Computed values

| formula | case | functional | remark | ⁷¹Ga QCC (C_Q) [MHz] | asymmetry parameter η of the electric field gradient tensor |
|---|---|---|---|---|---|
| InGaZnO₄ (amorphous, low density, 5.53 g/cm³) | Ga atom (bonded to 4 O; 3.88 Å from the defect) at an O vacancy holding one H (charge -1; as H on metal; the missing O was bonded to 2 In and 1 Zn; nearest metals In at 2.0 Å, In at 2.1 Å, Zn at 2.7 Å, Zn at 3.5 Å and In at 3.6 Å) | r²SCAN | such values missed their lab check; a learned potential made the glass; it may ionize in a larger cell; metals trap two of the electrons, and in HSE06 such forms are almost never as stable as charge +1 | 19.2 | 0.50 |